First-principles data

r²SCAN gives a single additional Al atom in cubic NiSi2 (nickel silicide) (space group Fm-3m, cubic) (having taken the site of one Si, which it pushed off) (remark: the real crystal may never be dilute in its defects) an Al offset from the closest perfect-lattice Si site of 0.16 Å.